| formula | space group | method | remark | formation energy per atom [eV/atom] |
|---|---|---|---|---|
| MgHg2Te3 | No. 156 | GGA-PBEsol | - | -0.36 |
| monoclinic barium bismuthate | No. 12 | revTPSS | - | -1.91 |
| Ga3PAs2 | P3m1 | LDA | - | -0.33 |
| TiSi2C2Sn | P3m1 | GGA-PBE | doubtful: it includes the strain energy of another functional's geometry | 0.48 |
| KCrSe2 | No. 160 | GGA-PBEsol | - | -0.79 |
| Co2PtNiAs2 | No. 189 | GGA-PBE | - | -0.06 |
| FePtP | No. 189 | GGA-PBE | - | -0.19 |
| TaAlW5Mo | No. 160 | PET-OMat-S (machine-learned potential) | - | 0.01 |
| ordered SnZr0.5Ti0.5O3 | No. 123 | GGA-PBEsol | - | -2.31 |
| yttrium scandate | No. 167 | MACE-MPA-0 (machine-learned potential) | - | -3.59 |
| PbCaCd2O4 | No. 123 | GGA-PBEsol | - | -1.30 |
| PbSi4Ge5 | No. 160 | PET-OMat-S (machine-learned potential) | - | 0.13 |